Calculated properties

With DFT-PBEsol, we obtain for randomly placed interstitial B atoms in Ir (Fm-3m) (5.8 per 100 lattice sites) a density of 21.9 g/cm³ and a volume change from the perfect crystal with as many sites (uncertain by 0.5 points or more) of 3.5 %. With r²SCAN+rVV10, we obtain for (2,4-dimethylpentadienyl)(ethylcyclopentadienyl)ruthenium adsorbed on a full inhibitor layer of trimethoxy(propyl)silane (bound by Si(nPr)(OMe)3 + H* → SiC5H13O2* + CH4O; 2.8 per nm²) on amorphous SiO2 with 4.1×10¹⁴ OH/cm² (1.45 nm² cell) (remark: one patch of a glass that a learned potential made; the slab has a lower form) a shortest distance from the molecule's H to an inhibitor's O of 2.35 Å, a height of the precursor's Ru above the undisturbed layer's top heavy atom of 2.8 Å and a net Bader charge of the adsorbed molecule of 0.01 e. Calculations on the asymmetric 51.7° grain boundary (6 -8 5)/(2 0 -1) (Σ25) in bcc Mo with r²SCAN + Landauer transport (remark: this method missed its lab check) yield a specific resistance of 0.955 fΩ m², a mean electron reflection probability (incident from the (6 -8 5) grain) of 53.3 %, a mean electron reflection probability (incident from the (2 0 -1) grain) of 53.5 % and a Landauer conductance per area of 0.5590 ×10¹⁵ S/m². With r²SCAN+rVV10, we obtain for a t-HfO2 (101) slab in vacuum (P42/nmc, 5 cation layers) (indexed on a 3.6 × 3.6 × 5.2 Å cell, with 4 × (O replaced by NH) on each face per 45 Å² cell) (remark: not checked against measurements; it may have no barrier to the lower form; only metastable) a spacing between cation layers 1 and 2 (counted from the surface, mean of both faces) of 2.896 Å and a spacing between cation layers 2 and 3 (counted from the surface, mean of both faces) of 2.924 Å.